First-principles data

| crystal | symmetry | case | method | result |
|---|---|---|---|---|
| HgZnTe2 | R3m | +2% biaxial strain in the (11-20) plane | DFT-PBEsol | energy relative to the unstrained cell 5.901 meV/atom; mean in-plane stress, positive in tension 1.547 GPa |
| SrMgO2 | Pnma | - | DFT-PBEsol | mean electron effective mass 0.36 electron masses |
| LaLuAl2O6 | I-42m | +2% biaxial strain in the (001) plane | DFT-PBE | mean electron effective mass 0.78 electron masses |
| Ti₂NbVO₈ | Cm | +1% isotropic strain within the (001) plane | PET-OMat-S+D3(BJ) (machine-learned potential) | volume 12.9 Å³ per atom |
| NbTiSi2 | Cmmm | - | PET-OMAD-S (machine-learned potential) | bulk modulus 147 GPa |
| SnGeN₂ | Ima2 | (001) plane strained biaxially by +1%, remaining dimensions unchanged | PBE0@PBE | calculated smallest direct gap 2.879 eV |
| ThCd₂ | P6/mmm | - | MACE-MPA-0 (machine-learned potential) | volume 25.7 Å³ per atom |
| Pb2NbHfO6 | P4/mmm | - | optB86b-vdW | calculated band gap 0.00 eV |